## hawleyite (CdS), (001) plane strained biaxially by -1.5%
DFT (PBE) results
remark: doubtful
relative permittivity εr (electronic contribution, averaged over directions): 6.245
mean long-wavelength refractive index: 2.499
experimental value: unstrained CdS (hawleyite, F-43m): refractive index = 2.5 (at 589 nm); unstrained CdS (zincblende, F-43m): electronic permittivity = 5.27